Calculated properties

Formula; Space group; System; Method; Remark; Result; measured
W2CoGa; Fm-3m; -; WC; -; "density of states within about 0.2 eV of the Fermi level 0.934 states/eV per atom; mean Fermi velocity 3.402 10⁵ m/s; spin polarisation near the Fermi level -47.92 %; largest spin moment on one atom 1.097 μB"; -
Ge3SiC2; P3m1, no. 156; under an applied pressure of 0.5 GPa; GFN1-xTB (tight binding); -; density of states within about 0.2 eV of the Fermi level 0.321 states/eV per atom; -
BaCaW2S6; P4/mmm; on the lattice of SrCaW2S6; DFT (PBE); doubtful; density of states within about 0.2 eV of the Fermi level 0.337 states/eV per atom; -
PtNiGeSi; P21/m, no. 11; -; RPBE; -; density of states within about 0.2 eV of the Fermi level 0.369 states/eV per atom; -
MnFeCoNi; P4mm, no. 99; constrained to the MnFePdNi lattice; DFT (PBE); -; "density of states within about 0.2 eV of the Fermi level 1.018 states/eV per atom; mean Fermi velocity 2.631 10⁵ m/s; spin polarisation near the Fermi level -57.76 %; largest spin moment on one atom 3.424 μB"; -
MnFeAs; P-62m, no. 189; -; DFT-LDA; -; "density of states within about 0.2 eV of the Fermi level 0.779 states/eV per atom; spin polarisation near the Fermi level -66.32 %; largest spin moment on one atom 2.921 μB"; MnFeAs (tetragonal, P4/nmm): ordered moment = 3.6 μB (for Mn, 290 K)
MnCoPt3Pd3; P-4m2, no. 115; -2.4% [001] uniaxial strain; DFT (PBE); -; "density of states within about 0.2 eV of the Fermi level 1.163 states/eV per atom; spin polarisation near the Fermi level -26.52 %; largest spin moment on one atom 3.849 μB; energy relative to the unstrained cell 3.461 meV/atom; uniaxial stress, positive in tension -2.987 GPa"; -
AlB2-type MgB2; P6/mmm; -; DFT (PBEsol); -; "density of states within about 0.2 eV of the Fermi level 0.235 states/eV per atom; mean Fermi velocity 8.388 10⁵ m/s"; -
Fe7Ni; P-6m2, no. 187; under uniaxial strain of -3% in the [0001] direction, other dimensions fixed; DFT (PBEsol); -; "density of states within about 0.2 eV of the Fermi level 1.231 states/eV per atom; spin polarisation near the Fermi level -5.06 %; largest spin moment on one atom 0.505 μB; energy relative to the unstrained cell 15.46 meV/atom; uniaxial stress, positive in tension -17.14 GPa"; -
AlB2-type niobium diboride; -; -; PW91; -; "density of states within about 0.2 eV of the Fermi level 0.341 states/eV per atom; mean Fermi velocity 8.196 10⁵ m/s"; -
indium bismuthide (InBi); P4/nmm, no. 129; +1.2% [001] uniaxial strain; DFT (PBE); -; "density of states within about 0.2 eV of the Fermi level 0.281 states/eV per atom; mean Fermi velocity 6.515 10⁵ m/s; energy relative to the unstrained cell 0.209 meV/atom; uniaxial stress, positive in tension 0.219 GPa"; -
WGe; Pmma, no. 51; -; DFT (PBE); -; density of states within about 0.2 eV of the Fermi level 0.929 states/eV per atom; -
AsTaTe4; Cmmm, no. 65; under an applied pressure of 0.5 GPa; PBE+SOC; -; density of states within about 0.2 eV of the Fermi level 0.445 states/eV per atom; -
CdSnPBi; R3m, no. 160; -; DFT (PBE); doubtful; density of states within about 0.2 eV of the Fermi level 0.049 states/eV per atom; -
ZrCuAl2; P4/nmm, no. 129; -; r2SCAN meta-GGA; -; density of states within about 0.2 eV of the Fermi level 0.381 states/eV per atom; -
Hf2Ru3N5; I4/mmm, no. 139; -; DFT (PBE); -; "density of states within about 0.2 eV of the Fermi level 0.518 states/eV per atom; spin polarisation near the Fermi level -38.78 %; largest spin moment on one atom 0.492 μB"; -